{"formula": "RbSbS2", "sg": "C2/c", "case": "gap: own, wavelength: 589, thickness: 500", "xc": "r2SCAN with independent particles and r2SCAN's gap, at long wavelengths", "zero-frequency IPA refractive index n(0)": 2.35, "zero-frequency birefringence at the independent-particle level": 0.623}
{"formula": "SbI2Cl", "sg": "Immm", "case": "gap: HSE06, wavelength: 589, thickness: 500", "xc": "r2SCAN with independent particles and HSE06's gap, at long wavelengths", "zero-frequency IPA refractive index n(0)": 2.86, "zero-frequency birefringence at the independent-particle level": 0.146}
{"formula": "CsLuF4", "sg": "P2_1/c", "case": "gap: own, wavelength: 589, thickness: 500", "xc": "r2SCAN with independent particles and r2SCAN's gap, at long wavelengths", "zero-frequency IPA refractive index n(0)": 1.52, "zero-frequency birefringence at the independent-particle level": 0.016}
{"formula": "SiClF2", "sg": "P-1", "case": "gap: HSE06, wavelength: 589, thickness: 500", "xc": "r2SCAN with independent particles and HSE06's gap, at long wavelengths", "zero-frequency IPA refractive index n(0)": 1.60, "zero-frequency birefringence at the independent-particle level": 0.098}
{"formula": "AgHfF5", "sg": "I-4", "case": "gap: HSE06, wavelength: 589, thickness: 500", "xc": "PBEsol with independent particles and HSE06's gap, at long wavelengths", "zero-frequency IPA refractive index n(0)": 1.48, "zero-frequency birefringence at the independent-particle level": 0.052}
{"formula": "Cs4ZrTe3Se", "sg": "Pnma", "case": "gap: HSE06, wavelength: 589, thickness: 500", "xc": "r2SCAN+rVV10 with independent particles and HSE06's gap, at long wavelengths", "zero-frequency IPA refractive index n(0)": 2.09, "zero-frequency birefringence at the independent-particle level": 0.033}
{"formula": "Pb2O(CO3)", "sg": "P212121", "case": "gap: HSE06, wavelength: 589, thickness: 500", "xc": "r2SCAN+rVV10 with independent particles and HSE06's gap, at long wavelengths", "zero-frequency IPA refractive index n(0)": 2.09, "zero-frequency birefringence at the independent-particle level": 0.135}
{"formula": "RbInSi2S6", "sg": "I4/mcm", "case": "gap: HSE06, wavelength: 589, thickness: 500", "xc": "r2SCAN+rVV10 with independent particles and HSE06's gap, at long wavelengths", "zero-frequency IPA refractive index n(0)": 2.01, "zero-frequency birefringence at the independent-particle level": 0.201}
{"formula": "(NH4)3Si4H8Cl3", "sg": "P2", "case": "gap: HSE06, wavelength: 589, thickness: 500", "xc": "r2SCAN+rVV10 with independent particles and HSE06's gap, at long wavelengths", "zero-frequency IPA refractive index n(0)": 1.83, "zero-frequency birefringence at the independent-particle level": 0.229}
{"formula": "K2SnS3", "sg": "Cmc2_1", "case": "gap: HSE06, wavelength: 589, thickness: 500", "xc": "r2SCAN+rVV10 with independent particles and HSE06's gap, at long wavelengths", "zero-frequency IPA refractive index n(0)": 2.06, "zero-frequency birefringence at the independent-particle level": 0.147}
{"formula": "CaBeB2O5", "sg": "I-4", "case": "gap: HSE06, wavelength: 589, thickness: 500", "xc": "r2SCAN with independent particles and HSE06's gap, at long wavelengths", "zero-frequency IPA refractive index n(0)": 1.50, "zero-frequency birefringence at the independent-particle level": 0.017}
{"formula": "AgTcO2F4", "sg": "P-42_1m", "case": "gap: HSE06, wavelength: 589, thickness: 500", "xc": "r2SCAN with independent particles and HSE06's gap, at long wavelengths", "zero-frequency IPA refractive index n(0)": 1.96, "zero-frequency birefringence at the independent-particle level": 0.024}
{"formula": "WB2O6", "sg": "Cm", "case": "gap: HSE06, wavelength: 589, thickness: 500", "xc": "r2SCAN with independent particles and HSE06's gap, at long wavelengths", "zero-frequency IPA refractive index n(0)": 1.76, "zero-frequency birefringence at the independent-particle level": 0.121}
{"formula": "LiAgSn2Te3", "sg": "R3m", "case": "gap: HSE06, wavelength: 589, thickness: 500", "xc": "r2SCAN with independent particles and HSE06's gap, at long wavelengths", "zero-frequency IPA refractive index n(0)": 4.43, "zero-frequency birefringence at the independent-particle level": 0.339}
{"formula": "Ba2ZnO2I2", "sg": "C2/m", "case": "gap: HSE06, wavelength: 589, thickness: 500", "xc": "r2SCAN+rVV10 with independent particles and HSE06's gap, at long wavelengths", "zero-frequency IPA refractive index n(0)": 2.01, "zero-frequency birefringence at the independent-particle level": 0.058}